Simulation summary

crystal  system  method  remark  standard reduction potential vs SHE [V]
aqueous redox pair [Cu(C$_{8}$H$_{4}$O$_{4}$)(H$_{2}$O)$_{5}$] / [Cu(C$_{8}$H$_{4}$O$_{4}$)(H$_{2}$O)$_{2}$]⁻ + 3 H$_{2}$O  ligand, in any protonation state: phthalate  r²SCAN-D4/SMD//B3LYP-D4 with no outer waters and a literature proton hydration energy  the same calculation in ωB97M-V/SMD missed its lab check; the method's mean absolute error on like measurements is 0.26 V  -0.08
half-reaction [TiOCl$_{2}$(OH)(H$_{2}$O)$_{2}$]⁻(aq) + e⁻ ⇌ [TiCl$_{2}$(OH)$_{3}$(H$_{2}$O)]²⁻(aq)  -  r²SCAN-D4/SMD//B3LYP-D4 with no outer waters and a literature proton hydration energy  the same calculation in ωB97M-V/SMD missed its lab check; the method's mean absolute error on like measurements is 0.26 V  -1.49
2+/1+ couple of [CuF(H$_{2}$O)$_{5}$] in water  -  r²SCAN-D4/SMD//B3LYP-D4 with 12 explicit outer waters  the method's mean absolute error on like measurements is 0.30 V; a species often fell apart among outer waters  1.82
aqueous half-reaction [Cu(C2H3O2)3(H2O)2]⁻ + e⁻ ⇌ [Cu(C2H3O2)3]²⁻ + 2 H2O  ligand, in any protonation state: acetate  ωB97M-V/SMD//B3LYP-D4 with 12 explicit outer waters  the method's mean absolute error on like measurements is 0.19 V  -0.05
half-reaction [WOF$_{3}$(OH)(H$_{2}$O)](aq) + H⁺(aq) + e⁻ ⇌ [WOF$_{3}$(H$_{2}$O)$_{2}$](aq)  -  PBE0-D3(BJ)/SMD//B3LYP-D4 with no outer waters  the same calculation in ωB97M-V/SMD missed its lab check; the method's mean absolute error on like measurements is 0.38 V  -0.36
aqueous half-reaction [Fe(C10H12N2O8)(H2O)]⁻ + e⁻ ⇌ [Fe(C10H12N2O8)]²⁻ + H2O  ligand, in any protonation state: ethylenediaminetetraacetate  r²SCAN-D4/SMD//B3LYP-D4 with 12 explicit outer waters  the method's mean absolute error on like measurements is 0.30 V  -0.46
the aqueous half-reaction [WO2F2(OH)(H2O)]⁻ + H⁺ + e⁻ ⇌ [WOF2(OH)2]⁻ + H2O  -  r²SCAN-D4/SMD//B3LYP-D4 with 12 explicit outer waters  the method's mean absolute error on like measurements is 0.30 V  -0.92
aqueous half-reaction [VO2F(OH)]⁻ + H2O + e⁻ ⇌ [VOF(OH)3]²⁻  -  r²SCAN-D4/SMD//B3LYP-D4 with 12 explicit outer waters  the method's mean absolute error on like measurements is 0.30 V  -0.31